Calculated properties

- monoclinic Ba8SrAu4RuO16 (Cm): DFT-r2SCAN volume per atom 17.4 A^3/atom
- monoclinic Li3Al2VO6 (C2/m): DFT-r2SCAN maximum on-site magnetic moment 1.52 μB, saturation magnetic polarisation J_s 0.00 T, energetic preference for ferromagnetism over the lowest-lying alternative ordering -3 meV per magnetic atom
- xenotime-type DyAsO4(100): G₀W₀@r2SCAN, with the vacuum from r2SCAN (remark: 4f levels left out) quasiparticle ionisation energy (IE) from G_0W_0 9.82 eV, G0W0 electron affinity 2.64 eV
- hexagonal Au2Ga2Sn(10-10) (P63/mmc): DFT-r2SCAN work function φ 4.35 eV
- Na2Zn2O3 (P43212): DFT-HSE06 calculated smallest direct gap 2.94 eV
- orthorhombic HfIr2 (Cmmm): DFT-r2SCAN incompressibility 264 GPa
- orthorhombic Ag2PbGeS4(120) (Ama2): DFT-r2SCAN (remark: perhaps lowered by a distortion) surface energy per unit area 0.34 J/m²
- orthorhombic Mg2CoGa3 (Cmcm): DFT-r2SCAN (remark: the magnetic order is undecided) maximum on-site magnetic moment 0.77 μB, saturation magnetic polarisation J_s 0.00 T, magnitude of the spin polarization at the Fermi level 0.00 %, energetic preference for ferromagnetism over the lowest-lying alternative ordering -3 meV per magnetic atom
- trigonal Fe3AlSi2 (P-3m1): DFT-r2SCAN theoretical density 6.63 g cm⁻³, formation energy with respect to competing phases 6 meV per atom, crystal binding energy relative to isolated atoms 4.77 eV/atom, N(E_F) 0.51 per eV per atom
- tetragonal HfPt4 (P4/mmm): DFT-r2SCAN magnetization M 0.00 μB per atom
- monoclinic Sc2Ta2C3(31-1) (C2/m): RPBE DFT (RPBE) adsorption energy for H* -0.75 eV, DFT (RPBE) adsorption energy for N* -2.42 eV, hydrogen adsorption energy minus nitrogen adsorption energy calculated with the RPBE functional 1.664 eV
- gamma-Ni2SiO4, neutral oxygen vacancy (V_{O}): DFT-r2SCAN vacancy-induced Δμ_tot 0.00 μB